formula  space group  case  functional  remark  energy of substitution [eV]
ordered W0.75Mo0.25S2  Pmm2  Sb substituting for S (site 1 of 4), on 1 of 16 sublattice sites  optB88-vdW  doubtful: it includes the strain energy of another functional's geometry  3.18
TiN  I4/mmm  Sn substituting for Ti, +2.25% (001) epitaxial strain, dopant fraction 1/16  optB88-vdW  doubtful: it includes the strain energy of another functional's geometry  7.03
Ti3HfCN3  R3m  Nb substituting for Ti (site 1 of 3), +4.5% (0001) epitaxial strain, dopant fraction 1/12  r²SCAN  doubtful: it includes the strain energy of another functional's geometry  1.34
Zr3CN  R3c  O substituting for C, on 1 of 6 sublattice sites  r²SCAN  -  -4.13
FeCoSi4  R-3m  Zn substituting for Fe, on 1 of 4 sublattice sites  MACE-MPA-0 (machine-learned potential)  -  2.20
ordered In0.25Al0.75N  P3m1  Si substituting for Al (site 1 of 3), on 1 of 12 sublattice sites  r²SCAN  -  1.87
Ga2Al5As7  P1  Mg substituting for Ga, on 1 of 4 sublattice sites  PET-OMat-S (machine-learned potential)  -  0.19
ordered Sn0.5Ge0.5  R-3m  Ga substituting for Sn, on 1 of 14 sublattice sites  PBEsol  -  0.08
In2GaP2As  P3m1  Se substituting for As, 1 in 4  LAK  doubtful: it includes the strain energy of another functional's geometry  0.51
α-MoSi2  -  As substituting for Si, on 1 of 18 sublattice sites  PET-OMAD-S (machine-learned potential)  -  0.93
ZrCl3  P63/mcm  Ti substituting for Zr, on 1 of 6 sublattice sites  LDA  doubtful: it includes the strain energy of another functional's geometry  0.38
Hf4CN3  R-3m  P substituting for N (site 1 of 2), on 1 of 12 sublattice sites  r²SCAN  doubtful  3.41